Task: estimate the DFT-LDA result for the (11-20) surface of AlB2 (P6/mmm) (7.5 Å film).
Answer: work function φ 5.1 eV

Q: What does DFT (PBEsol) give for the (110) zincblende gallium bismuthide surface (6.7 Å thick layer)?
A: The work function φ is 4.3 eV.

Task: estimate the DFT (PBE) result for the (10-10) Ta₂WN₃ surface (P-62m) (4.5 Å thick layer).
Answer: work function φ 4.5 eV

Task: estimate the DFT (PBEsol) result for the (100) TiIrO₄ surface (Cmmm) (9.6 Å thick layer).
Answer: work function φ 5.9 eV

Q: What does DFT (PBE) give for the (001) surface of alpha-MoSi2 (I4/mmm) (3.9 Å film)?
A: The work function φ is 4.4 eV.
In the lab, MoSi2 (I4/mmm) shows a work function of 4.73 eV.

Q: What does DFT (PBEsol) give for the (001) germanium antimonide surface (Fm-3m) (5.7 Å thick layer)?
A: The work function φ is 4.6 eV.

Task: estimate the r2SCAN+D3(BJ) result for the (100) Hf₂Pd surface (I4/mmm) (6.5 Å thick layer).
Answer: work function φ 3.4 eV

Task: estimate the DFT-LDA result for the (11-20) surface of Ti2CN (R-3m) (4.5 Å film).
Answer: work function φ 4.1 eV

Task: estimate the DFT-LDA result for the (100) VCoAg surface (Imm2) (7.4 Å thick layer) (remark: doubtful).
Answer: work function φ 4.5 eV

Q: What does DFT (PBE) give for the (100) MnP-type nickel monosilicide surface (Pnma) (5.2 Å thick layer)?
A: The work function φ is 4.9 eV.
When NiSi (Pnma) is measured, the work function is 4.82 eV.

Q: What does r2SCAN meta-GGA give for the (110) Si₂CGe surface (I-42d) (7.0 Å thick layer)?
A: The work function φ is 4.7 eV.

Task: estimate the DFT (PBEsol) result for the (001) PtNi₂ surface (Immm) (11.6 Å thick layer).
Answer: work function φ 4.7 eV

Task: estimate the DFT-LDA result for a (110) film of ScSe (about 12 Å thick, with P for the outermost Se).
Answer: work function φ 4.0 eV

Q: What does WC give for the (110) Heusler AuAgZn₂ surface (4.4 Å thick layer)?
A: The work function φ is 4.5 eV.

Q: What does DFT (PBEsol) give for the (010) W₂MoGeSi₅ surface (Cm) (6.8 Å thick layer)?
A: The work function φ is 4.4 eV.

Q: What does r2SCAN meta-GGA give for the (110) rutile-type tungsten dioxide surface (7.0 Å thick layer)?
A: The work function φ is 5.5 eV.
In experiments on WO2 (P21/c), the work function is 4.95 eV.